First-principles data

vdW-DF-C09 gives the (100) face of orthorhombic Cs2S3 (dicesium trisulfide) (Cmc21) (11.7 Å film) (remark: doubtful: it includes the strain energy of another functional's geometry) a γ_surf of 0.3 J/m².
r²SCAN predicts that the (11-20) face of trigonal NbVC (P3m1) (6.0 Å film) has a γ_surf of 3.3 J/m².
GGA-PBE predicts that the (10-10) face of trigonal NiAgCu2 (P-3m1) (9.2 Å film) has a γ_surf of 1.0 J/m².
PBE+U gives the (110) face of tetragonal LiCoO2 (LCO) (P4/mmm) (4.2 Å film) (remark: doubtful: it includes the strain energy of another functional's geometry) a γ_surf of 0.2 J/m².
LDA gives the (10-10) face of C14 ZrOs2 (4.5 Å film) (remark: doubtful: it includes the strain energy of another functional's geometry) a γ_surf of 3.3 J/m².
PBE+D3 gives the (100) face of tetragonal Ga2AlPAs2 (I-4m2) (4.0 Å film) (remark: doubtful: it includes the strain energy of another functional's geometry) a γ_surf of 0.7 J/m².
PET-OMat-S (machine-learned potential) predicts that the (100) surface of TaNiAl2 (I-4m2) (7.6 Å film) has a γ_surf of 1.7 J/m².
MACE-MPA-0 (machine-learned potential) gives the (110) surface of Ta2WRu (P4/mmm) (9.0 Å film) a γ_surf of 2.7 J/m².
GGA-PBE gives the (010) surface of Nb2AsP (Imm2) (6.9 Å film) a γ_surf of 2.4 J/m².
r²SCAN predicts that the (0001) face of rhombohedral VAlO3 (R-3) (4.5 Å film) (remark: doubtful: it includes the strain energy of another functional's geometry) has a γ_surf of 1.8 J/m².
MACE-MPA-0 (machine-learned potential) predicts that the (110) surface of orthorhombic tridymite (SiO2) (C2221) (13.2 Å film) has a γ_surf of 1.7 J/m². In the lab, SiO2 (amorphous) shows a mean surface energy of 0.26 J/m² (296 K, total surface energy, anhydrous, heat of solution).
GGA-PBE gives the (100) face of orthorhombic TiTa (Cmmm) (9.7 Å film) (remark: doubtful: it includes the strain energy of another functional's geometry) a γ_surf of 2.0 J/m².
PBE+U predicts that the (001) face of monoclinic TiGe2O6 (C2) (5.9 Å film) (remark: doubtful: it includes the strain energy of another functional's geometry) has a γ_surf of 1.4 J/m².
PET-OMat-S (machine-learned potential) gives the (110) face of chalcopyrite silver thiogallate (10.2 Å film) a γ_surf of 0.3 J/m².
SevenNet-l3i5 (machine-learned potential) gives the (010) face of orthorhombic ordered Ta0.5Nb0.5WMo (Amm2) (9.0 Å film) a γ_surf of 2.4 J/m².
SevenNet-0+D3(BJ) (machine-learned potential) gives the (001) face of rutile stannic oxide (P42/mnm) (4.8 Å film) a γ_surf of 2.1 J/m².